Computed values

- the gas-phase reaction Ru(dmpd)2 + NH3 → Ru(dmpd)(NH2) + Hdmpd, dmpd: 2,4-dimethylpentadienyl: ωB97M(2)//PBE0-D3(BJ) (remark: not checked against measurements) reaction enthalpy at 298 K 203.4 kJ/mol
- gas-phase reaction WBr5 + SiH4 → WHBr4 + SiH3Br: ωB97M-V//PBE0-D3(BJ) (remark: not checked against measurements; spin-orbit coupling is treated only roughly) reaction enthalpy at 298 K -3.9 kJ/mol, reaction Gibbs free energy at 298 K and 1 bar -14 kJ/mol, reaction Gibbs free energy at 500 K and 1 bar -20 kJ/mol, reaction Gibbs free energy at 700 K and 1 bar -26 kJ/mol
- gas-phase reaction between IrH(CO)₄ and OH yielding Ir(CO)₄ and H₂O by abstraction: PW6B95-D3(BJ)//ωB97X-D3(BJ) (remark: the same calculation in ωB97M-V missed its lab check on transition metals' reaction enthalpies; strong spin-orbit coupling is left out) enthalpy of reaction at 298 K -192.8 kJ/mol
- the gas-phase protolysis MoH2Cp2 + HCl → MoH2CpCl + CpH: PW6B95-D3(BJ)//ωB97X-D3(BJ) (remark: the same calculation in ωB97M-V missed its lab check on transition metals' reaction enthalpies) enthalpy of reaction at 298 K 130.9 kJ/mol
- gas-phase abstraction Si(CH3)3(N(CH3)2) + CH3 → Si(CH3)3(N(CH2)(CH3)) + CH4: ωB97M-V//ωB97X-D3(BJ) enthalpy of reaction at 298 K -61.6 kJ/mol, Gibbs free energy change for the reaction at 100 °C and 1 bar -62.0 kJ/mol, Gibbs free energy change for the reaction at 200 °C and 1 bar -62.1 kJ/mol, Gibbs free energy change for the reaction at 300 °C and 1 bar -62.1 kJ/mol, Gibbs free energy change for the reaction at 400 °C and 1 bar -62.1 kJ/mol
- gas-phase reaction W(OiPr)6 + NH3 → W(NH2)(OiPr)5 + iPrOH: r2SCAN-D4//PBE0-D3(BJ) (remark: not checked against measurements) reaction enthalpy at 298 K 64.7 kJ/mol
- the gas-phase reaction IrCp(CO)2 → IrCp(CO) + CO: RPBE//PBE0-D3(BJ) (remark: not checked against measurements; a ground state's spin is unsure) reaction enthalpy at 298 K 269.0 kJ/mol
- gas-phase reaction CoCp(CO) + Si(OH)(NH2)3 → CoH(OSi(NH2)3)Cp(CO), second reactant: a molecular model of a silanol on nitride; surface modeled: silicon nitride: PBE0-D3(BJ)//ωB97X-D3(BJ) (remark: not checked against measurements) enthalpy of reaction at 298 K 51.1 kJ/mol
- gas-phase reaction BH2(NHtBu) → BH2(NH2) + Me2C=CH2: PBE0-D3(BJ) (remark: not checked against measurements) reaction enthalpy at 298 K 73.3 kJ/mol, entropy of reaction, ΔS_rxn (T = 298 K, P = 1 bar) 171 J/(mol K)
- gas-phase reaction Hf(NMe2)3(OtBu) → Hf(NMe2)3(OH) + Me2C=CH2: ωB97M-V//PBE0-D3(BJ) (remark: not checked against measurements) reaction enthalpy at 298 K 73.1 kJ/mol, reaction Gibbs free energy at 298 K and 1 bar 17 kJ/mol, reaction Gibbs free energy at 500 K and 1 bar -25 kJ/mol, reaction Gibbs free energy at 700 K and 1 bar -67 kJ/mol
- gas-phase reaction Rh(EtCp)(cod) → RhH(cod) + cyclo[C(CHCH3)CHCHCHCH], cod: 1,5-cyclooctadiene: CCSD(T)//PBE0-D3(BJ) (remark: not checked against measurements) reaction enthalpy at 298 K 332.7 kJ/mol
- gas-phase reaction V(OMe)4 → VH(OMe)3 + HCHO: ωB97M-V//PBE0-D3(BJ) (remark: not checked against measurements) reaction enthalpy at 298 K 215.2 kJ/mol, reaction Gibbs free energy at 298 K and 1 bar 163 kJ/mol, reaction Gibbs free energy at 500 K and 1 bar 126 kJ/mol, reaction Gibbs free energy at 700 K and 1 bar 90 kJ/mol